Calculations on cleavage fracture on (11-22) planes in elemental ruthenium (Ru) [P63/mmc] (cut between atomic planes 1.14 Å apart) with r²SCAN (remark: not checked against measurements) yield a Griffith work of fracture after relaxation in a 1×1 in-plane cell (both fracture surfaces together) of 6.83 J/m^2, a rigid decohesion energy (sum over both surfaces, no relaxation) of 7.15 J/m^2, a peak tensile stress in unrelaxed cleavage of 44.1 GPa, a separation δ at maximum traction of 0.54 Å and an ideal work of separation per severed bond (no relaxation) of 0.75 eV.